Compound & Space group & System & Theory & Remark & Result \\
\hline
monoclinic Cu$_{2}$CdIn$_{2}$Se$_{3}$S$_{2}$ & Cm & - & DFT (PBEsol) & - & cell volume per atom 23 Å³ per atom \\
trigonal W$_{5}$TaN$_{6}$ & P3m1 & - & DFT (PBEsol) & - & formation energy per atom -0.3 eV atom⁻¹ \\
shirokshinite (KNaMg$_{2}$Si$_{4}$O$_{10}$F$_{2}$) & - & uniaxial strain ε = -1.5% along [100] & hybrid DFT (HSE06) & - & theoretical band gap 7.3 eV \\
tetragonal Ca$_{4}$GeP & P4/mmm & - & DFT-LDA & - & N(E) within ~0.2 eV of E$_{F}$ 0.433 states/eV per atom \\
orthorhombic LaSe$_{2}$ (lanthanum diselenide) & Immm & +2.25% biaxial strain parallel to (010), zero out-of-plane strain & DFT (r2SCAN) & - & total energy per atom referenced to zero strain 9.353 meV/atom; mean in-plane stress (negative in compression) 2.125 GPa \\
tetragonal ordered Sr$_{0.8}$Ca$_{0.2}$S & I4/mmm & - & rSCAN & doubtful & electron effective mass 0.42 mₑ \\
cubic CsRbSe & F$\bar{4}$3m & - & DFT (r2SCAN) & - & electron effective mass 0.34 mₑ \\
orthorhombic VNb & Cmmm & - & DFT-LDA & - & N(E) within ~0.2 eV of E$_{F}$ 1.476 states/eV per atom; mean Fermi velocity ⟨v$_{F}$⟩ 4.302 10⁵ m/s \\
rhombohedral Ga$_{4}$Al$_{3}$P$_{7}$ & R3m & - & HISS & - & theoretical minimum direct band gap 3.117 eV; hole effective mass (harmonic mean over directions) 0.323 mₑ \\
tetragonal ordered Cd$_{0.25}$Zn$_{0.75}$O & P$\bar{4}$m2 & uniaxial strain ε = -0.5% along [001] & DFT (PBEsol) & without LO-TO splitting & highest Γ-point phonon frequency 520 cm^-1 \\
rhombohedral RbCa$_{2}$O$_{6}$At & R$\bar{3}$ & - & HISS+SOC & doubtful & hole effective mass (harmonic mean over directions) 2.528 mₑ \\
rhombohedral ZnAl$_{4}$As$_{4}$S & R3m & +0.8% biaxial strain parallel to (0001) & DFT (r2SCAN) & without LO-TO splitting & highest Γ-point phonon frequency 450 cm^-1 \\
monoclinic PtMnTe$_{4}$ & P2/m & - & vdW-DF-cx & not the ground state & theoretical band gap 0.0 eV \\
Li3Lu2ScSe6 & P-31m & - & MACE-MPA-0 (machine-learned potential) & - & C44 14.51 GPa; Hill-averaged Poisson ratio 0.255; polycrystalline longitudinal sound velocity 3.697 km/s; aggregate shear-wave velocity V$_{S}$ 2.121 km/s; θ$_{D}$^el 250.3 K \\
orthorhombic Mg$_{2}$Ga$_{2}$PN & Imma & - & AM05 & - & N(E) within ~0.4 eV of E$_{F}$ 0.230 states/eV per atom \\
orthorhombic LuHfNO$_{2}$ & I2$_{1}$2$_{1}$2$_{1}$ & - & DFT (PBEsol) & - & hole effective mass (harmonic mean over directions) 0.948 mₑ \\
triclinic PdSe$_{6}$Br$_{2}$ & P$\bar{1}$ & - & PBE0 & - & theoretical minimum direct band gap 2.319 eV \\
monoclinic K$_{2}$HfCl$_{2}$Br$_{4}$ & C2/m & - & DFT (r2SCAN) & doubtful & hole effective mass (harmonic mean over directions) 1.517 mₑ \\
monoclinic BiAs$_{2}$PS$_{6}$ & Pm & - & PET-MAD-S 1.6+D3(BJ) (machine-learned potential) & doubtful: the cell and its end members may not have kept one structure & ΔE$_{mix}$ vs. P21/m BiAs$_{3}$S$_{6}$ and P21/m BiP$_{3}$S$_{6}$ 4.968 meV/atom \\
Li5InO4 & P2/m & - & GW (G0W0@r2SCAN) & - & theoretical band gap 5.7 eV \\
Pt5Pd & Cmmm & - & hybrid DFT (HSE06) & without LO-TO splitting & highest Γ-point phonon frequency 205 cm^-1 \\
monoclinic Zr$_{6}$In$_{3}$CAs$_{2}$ & Cm & - & optB86b-vdW & doubtful: it includes the strain energy of another functional's geometry & formation energy per atom -0.7 eV atom⁻¹ \\
cubic Ru$_{2}$AlSi & Fm$\bar{3}$m & uniaxial strain ε = +0.5% along [110] & PET-OMat-S (machine-learned potential) & - & cell volume per atom 13 Å³ per atom \\
ZnSc2GeN4 & I-4 & - & DFT (PBEsol) & doubtful & hole effective mass (harmonic mean over directions) 3.198 mₑ \\
In2AlP2As & P-3m1 & - & PET-OMAD-S (machine-learned potential) & - & softest optical mode frequency at q = 0 (negative if unstable) 80.07 cm^-1 \\
In4GaP5 & I-4 & - & DFT (r2SCAN) & - & softest optical mode frequency at q = 0 (negative if unstable) 80.24 cm^-1 \\
tetragonal K$_{2}$MnCl$_{4}$Br$_{2}$ & I4/mmm & +2.4% biaxial strain parallel to (001), zero out-of-plane strain & DFT-LDA & - & highest spin moment of any atom 2.763 μB \\
orthorhombic ZrRhPdAg & Pmmm & - & PET-MAD-S 1.6 (machine-learned potential) & - & formation energy per atom -0.6 eV atom⁻¹ \\
tetragonal SrSnN & P4/nmm & - & DFT (PBEsol) & without LO-TO splitting & highest Γ-point phonon frequency 632 cm^-1 \\
trigonal CSi$_{5}$ & P3m1 & - & DFT (PBEsol) & - & C33 264.5 GPa; C44 54.84 GPa; Hill-averaged Poisson ratio 0.264; theoretical Vickers hardness (H$_{v}$, empirical model) 8.638 GPa; polycrystalline longitudinal sound velocity 8.368 km/s; aggregate shear-wave velocity V$_{S}$ 4.741 km/s \\
tetragonal NbAgGa$_{2}$ & P4/mmm & - & vdW-DF3-opt1 & - & N(E) within ~0.2 eV of E$_{F}$ 0.302 states/eV per atom \\
monoclinic AlBiSe & P2$_{1}$/m & uniaxial strain ε = +2.4% along [010] & HSE06+D3(BJ) & - & theoretical minimum direct band gap 1.086 eV; total energy per atom referenced to zero strain 3.219 meV/atom; uniaxial stress σ (positive in tension) 1.540 GPa \\